Calculated properties

Formula & Space group & Theory & Logarithmic volume derivative of the magnetic moment & Bulk modulus [GPa] \\
\hline
ZrFeP & No. 62 & DFT-r2SCAN & 1.68 & 156 \\
YFeAl$_{3}$ & No. 62 & DFT-r2SCAN & 1.42 & 87.6 \\
La$_{3}$CoRu & No. 11 & DFT-r2SCAN & 1.07 & 47.8 \\
Y$_{3}$Fe$_{7}$Al$_{2}$ & No. 166 & DFT-r2SCAN & 0.96 & 93.9 \\
HfFe$_{6}$Ga$_{6}$ & No. 71 & DFT-r2SCAN & 0.95 & 135 \\
MnFe$_{2}$Ga$_{3}$ & No. 65 & DFT-r2SCAN & 0.71 & 127 \\
FeCo5Ga2 & I4/mmm & DFT-r2SCAN & 0.65 & 177 \\
Ti3Co2Cu & P4/mmm & DFT-r2SCAN & 1.92 & 150 \\
Y2CoIr3Ga4 & P-4m2 & DFT-r2SCAN & 8.65 & 141 \\
Mn$_{2}$Zn$_{5}$ & No. 15 & DFT-r2SCAN & 0.58 & 90.5 \\
Sc$_{5}$Mg & No. 8 & DFT-r2SCAN & 0.57 & 52.9 \\
MnAsTe$_{4}$ & No. 10 & r2SCAN+rVV10 & 0.54 & 29.8 \\